Calculated properties

At the DD-r2SCAN + one-dimensional multiphonon theory with HSE06 coupling level, a V_O-Sr_Hf pair in baddeleyite-type hafnium oxide (at the O site with 3 Hf neighbors (average distance 2.08 Å), spin moment 1 μB in the +1 charge state and 0 μB in the 0 charge state) (remark: one charge is never the lowest (negative U); the host also self-traps holes; from an extrapolated curve; near or past the s-wave limit, so it only shows fast capture; such values missed their lab check badly, and real capture can be far faster) shows a direct multiphonon-emission cross section for valence-band hole capture at 300 K, q = 0 of 6.8e-14 cm². At the HSE06 + one-dimensional multiphonon theory level, interstitial Fe in wurtzite GaN in P63mc (net spin 4 μB at charge +2 and 3 μB at charge +1) (remark: from an extrapolated curve; such values missed their lab check badly, and real capture can be far faster) shows a direct multiphonon-emission cross section for valence-band hole capture at 300 K, q = +1 of 8.2e-23 cm², a direct multiphonon-emission cross section for valence-band hole capture at 150 K, q = +1 of 3.3e-24 cm², a direct multiphonon-emission cross section for valence-band hole capture at 450 K, q = +1 of 9.8e-22 cm², a hole capture coefficient Cp at 300 K by direct multiphonon capture, initial charge state +1 of 8.2e-16 cm³/s and an activation energy of the hole capture cross section near 300 K for charge state +1 of 0.14 eV. According to DD-r2SCAN + one-dimensional multiphonon theory with HSE06 coupling, Mg_Si in 3C-silicon carbide (spin-polarized, total moment 1 μB at charge state -1 and 0 μB at charge state -2) (remark: such values missed their lab check badly, and real capture can be far faster) has a direct NMP electron capture cross section, 300 K, charge state -1 of 1.2e-20 cm².